According to r2SCAN+rVV10, HfGeBr6 (space group C2/m) has a theoretical least direct gap of 2.61 eV and a theoretical band gap with spin-orbit coupling of 2.49 eV.
At the hybrid DFT (HSE06) level, Tb7FeI12 (space group R-3) (remark: 4f levels left out) shows a theoretical least direct gap of 0.58 eV.
At the hybrid DFT (HSE06) level, thallous selenate (space group Pnma) shows a theoretical least direct gap of 4.60 eV, a theoretical band gap with spin-orbit coupling of 4.37 eV and a theoretical least direct gap with spin-orbit coupling of 4.44 eV.
According to hybrid DFT (HSE06), Na3NdTm2Se6 (space group C2/m) (remark: 4f levels left out) has a theoretical least direct gap of 3.12 eV.
At the r2SCAN+rVV10 level, P2H (space group C2/m) shows a theoretical least direct gap of 1.92 eV.
According to DFT (r2SCAN), BaCd(CO3)2 (space group R-3) has a theoretical least direct gap of 4.42 eV.
At the hybrid DFT (HSE06) level, SrInPuCl6 (space group P-31c) shows a theoretical least direct gap of 3.28 eV.
According to hybrid DFT (HSE06), C24H32N6NiO12 (space group P-1) has a theoretical least direct gap of 4.15 eV.
At the GW (G0W0@r2SCAN) level, CdAlBiTe (space group R3m) shows a theoretical least direct gap of 0.79 eV, a quasiparticle weight at valence top of 0.74 and a quasiparticle weight at conduction bottom of 0.75.
According to hybrid DFT (HSE06), TlSbO4 (space group Cmmm) has a theoretical least direct gap of 1.28 eV, a theoretical band gap with spin-orbit coupling of 1.21 eV and a theoretical least direct gap with spin-orbit coupling of 1.27 eV.
At the hybrid DFT (HSE06) level, low-temperature monoclinic sodium dodecaborate shows a theoretical least direct gap of 6.83 eV and a theoretical band gap with spin-orbit coupling of 6.76 eV.
At the hybrid DFT (HSE06) level, MoO2Br2 (space group Pmm2) shows a theoretical least direct gap of 1.54 eV and a theoretical band gap with spin-orbit coupling of 1.42 eV.
At the hybrid DFT (HSE06) level, K3MoF8 (space group C2/c) shows a theoretical least direct gap of 3.95 eV.
According to hybrid DFT (HSE06), CsNa2NbO4 (space group I-42m) has a theoretical least direct gap of 5.47 eV and a theoretical band gap with spin-orbit coupling of 5.43 eV.
At the hybrid DFT (HSE06) level, manganous chloride (space group P-3m1) shows a theoretical least direct gap of 4.77 eV.
At the hybrid DFT (HSE06) level, aluminium orthophosphate (space group P-1) shows a theoretical least direct gap of 7.53 eV and a theoretical band gap with spin-orbit coupling of 7.53 eV. Experimentally, AlPO4 (phase not stated) has an optical gap of 8.1 eV.